Computed values

## Mg12TeS11 [Pmmm], (001) surface
r2SCAN results
surface energy: 0.39 J/m2

## F<sub>6</sub>K<sub>2</sub>MgNb<sub>2</sub>O<sub>4</sub> [Fmm2]
r2SCAN+rVV10 results
bulk modulus: 69 GPa

## AgCuNa<sub>2</sub>Pt<sub>2</sub> [C2/m], (1 0 -1) surface
RPBE results
adsorption energy of H by RPBE: -0.38 eV
adsorption energy of OH by RPBE: -0.12 eV
adsorption energy of H less that of OH by RPBE: -0.25 eV

## COs<sub>2</sub>SiW<sub>3</sub> [Fd-3m]
PBEsol results
formation energy: -0.09 eV/atom